HSE gives F_N-Li_Ga in α-GaN (charge +1, spin 1/2, about Cs symmetry, nucleus: Ga with 4 N at 1.94 to 1.95 Å, 4.39 Å from the atom with the most spin, mean of 2 alike) (remark: the isotropic part lacks core polarization) an isotropic ⁶⁹Ga hyperfine coupling a of -8.02 MHz and an axial ⁶⁹Ga hyperfine coupling b (A∥ = a + 2b) of 0.91 MHz.